formula	symmetry	case	functional	remark	result
h-boron nitride	P6₃/mmc, no. 194	substitutional Ga on the B site	r2SCAN+rVV10 with HSE06 band edges	may be too deep; such peaks were too low in GaN	peak photon energy emitted if hole capture by the -2 charge state is radiative 3.53 eV
ordered Hf₀.₅Zr₀.₅O₂	Cmmm, no. 65	substitutional Na on the Zr site	r2SCAN with HSE06 band edges + a polaron self-interaction correction	a charge may not be stable; such peaks were too low in GaN	luminescence peak if a centre of charge -2 captures an electron radiatively 2.85 eV